r2SCAN+SOC run on Al6NiRu3 (#38), neutral missing Ru atom (next to 9 Al, 1 Ni and 4 Ru), 30-atom cell, from the pure elements (remark: doubtful: it includes the strain energy of another functional's geometry) finished: energy of formation = 2.2 eV